According to r2SCAN, interfacial Sb in the coincidence cell of Cu(111) on Ta-terminated trigonal Ta2N(0001) (substituting for Cu 3.2 Å from the interface plane, one solute atom per 0.72 nm², matched at 13:9 surface cells, rotated by 13.9°, Ta2N strained by -1.2% and -1.2%) (remark: not checked against measurements; an idealized interface, with no sites tried inside the Ta2N) has a segregation energy from a substitutional site in bulk Cu (negative if bound) of -0.15 eV.

According to PBE0-D3(BJ)//ωB97X-D3(BJ), the gas-phase protolysis TiHCpCl2 + H2 → TiH2CpCl + HCl (remark: the same calculation in ωB97M-V missed its lab check on transition metals' reaction enthalpies) has a reaction enthalpy at 298 K of 181.1 kJ/mol.

At the optB88-vdW//rev-vdW-DF2 level, the reaction TiCpCl3* + Si* → TiCpCl2* + SiCl* on Si-terminated C54-TiSi2(111) precovered with 8.8 Si per nm² (1.82 nm² cell) (remark: the same calculation in rev-vdW-DF2 missed its lab check on clean surfaces' barriers; the saddle has no imaginary mode on a rigid slab; the surface itself rearranges; the search may have missed a lower arrangement of the layer; the clean surface's cell may differ in width; the clean surface's value is doubtful) shows an energy of the transition state less that on the clean surface, both relative to the gas of 0.35 eV.

According to a mean-field microkinetic model on RPBE//rev-vdW-DF2 (worse than guessing on published processes), thermal ALD of RuAl on Al/Ru-terminated RuAl(110) from Ru(chd)(CO)3, then Al(C2H5)3 (doses: 10 Pa for 2 s then 100 Pa for 10 s, with 5 s purges, chd: 1,3-cyclohexadiene) (remark: this model missed its lab check; growth from the precursor alone may be false; the model has no sink for the precursor's carbon, so any that stays limits growth; no growth of RuAl, with solid C favoured; that may be false, as this functional puts deposition too far uphill) has a net Al growth per cycle (300 °C) of 0.00 atoms/nm², a net Ru growth per cycle (300 °C) of 0.00 atoms/nm², a net Al growth per cycle (400 °C) of 0.00 atoms/nm² and a net Ru growth per cycle (400 °C) of 0.00 atoms/nm².

At the PBEsol level, Sr-site-substituted SrTiO3 in the perovskite structure (4 Ba per 8 f.u.) (one quasi-random cell, (111) film at 0% biaxial strain, space group Cc, pseudocubic axes a ≤ b ≤ c) (remark: not checked against measurements; for one orientation of the dopants; the cell is polar, so this may be a frozen ferroelectric's response; omits the quantum motion that keeps real SrTiO3 non-polar; includes local shifts around the defects) shows an ionic polarization from formal charges of 18.6 μC/cm².

At the binary-encounter-Bethe (BEB) theory on G0W0 levels//ωB97X-D3(BJ) level, gaseous InMe(OH)2 (name: dihydroxo(methyl)indium) (remark: not checked against measurements) shows an electron energy at the peak of the ionization cross section of 86 eV.

At the HSE06 level, Co_{i} migration in m-zirconia (path: the lowest for long-range travel along one line, charge +2) (remark: a change of spin could lower the barrier; a rival form or path lies close; the supercell may bias an open shell's anisotropy; not checked against measurements) shows a slope of the migration barrier with tensile biaxial strain in the (001) plane of -108 meV/% and a slope of the migration barrier with tensile strain under uniaxial stress along [100] of 2 meV/%.

At the r2SCAN level, GaAlAs2:Cd (P-4m2, [Cd] = 3.4×10²⁰ cm⁻³, 3.12% of Ga sites) (ordered alloy, periodic array of neutral dopants, at the undoped r2SCAN lattice) (remark: not checked against measurements) shows a change from spin-orbit coupling in the Fermi level's depth in the band (undoped host with as many holes in rigid bands) of 0.074 eV.